Computed values

crystal & symmetry & case & functional & remark & result \\
\hline
BiCaBaBr & #166 & uniaxial [1$\bar{1}$00] strain of -1.5% & LDA (VWN) & - & hole effective mass (harmonic mean over directions) 1.273 m_0 \\
antimony pentachloride (SbCl$_{5}$) & #14 & at a pressure of 2 GPa & vdW-DF3-opt2 & - & hole effective mass (harmonic mean over directions) 2.035 m_0 \\
tetragonal tungsten trioxide & #130 & +1.5% [001] uniaxial strain, lateral dimensions fixed & r2SCAN meta-GGA & doubtful & hole effective mass (harmonic mean over directions) 2.969 m_0 \\
Cd$_{4}$BeS$_{5}$ & #82 & +2.25% (001) biaxial strain & DFT (PBEsol) & - & hole effective mass (harmonic mean over directions) 0.346 m_0; total energy per atom referenced to zero strain 4.176 meV/atom; average in-plane normal stress (+ tensile, − compressive) 1.391 GPa \\
Li$_{2}$SiTe$_{3}$ & #44 & - & MS-B86bl & - & hole effective mass (harmonic mean over directions) 0.751 m_0 \\
HgMg$_{2}$S$_{2}$Te & #36 & - & HLE17 & doubtful & hole effective mass (harmonic mean over directions) 2.673 m_0 \\
monoclinic Cu2GeS3 & Cc & -2% biaxial strain in the (100) plane & r2SCAN meta-GGA & - & hole effective mass (harmonic mean over directions) 0.354 m_0; average in-plane normal stress (+ tensile, − compressive) -3.482 GPa \\
chlorogermane (GeH$_{3}$Cl) & #36 & at the lattice parameters of SiH$_{3}$Cl & rVV10 & doubtful & hole effective mass (harmonic mean over directions) 1.228 m_0 \\
CrW$_{2}$S$_{4}$Se$_{2}$ & #156 & - & r2SCAN+rVV10 & - & hole effective mass (harmonic mean over directions) 0.994 m_0 \\
BiGaTeO6 & P312 & - & r2SCAN meta-GGA & - & hole effective mass (harmonic mean over directions) 0.616 m_0; Hill shear modulus 68.52 GPa; Young's modulus (Voigt–Reuss–Hill average) 178.7 GPa; elastic stiffness constant C$_{11}$ 280.4 GPa; elastic stiffness constant C$_{12}$ 131.7 GPa \\
C$_{8}$H$_{8}$O$_{2}$S$_{2}$ & #2 & - & rVV10 & doubtful & hole effective mass (harmonic mean over directions) 3.011 m_0 \\
GaZnNO & #29 & uniaxial [100] strain of +3% & DFT (PBEsol) & - & hole effective mass (harmonic mean over directions) 0.405 m_0; total energy per atom referenced to zero strain 6.447 meV/atom; uniaxial stress σ (positive in tension) 6.143 GPa \\